Computed values

## TaW2Nb (F-43m)
r2SCAN results
density of states within about 0.2 eV of the Fermi level: 0.689 states/eV per atom
mean Fermi velocity: 6.855 10⁵ m/s

## Ni3Fe (R-3m), at 3 GPa
PBEsol results
magnetic moment: 1.1 μB/atom
measured: Fe0.25Ni0.75 (Pm-3m) at ambient pressure: saturation moment per atom = 1.22 μB (single crystal, 300 K, atomically ordered, volume magnetization)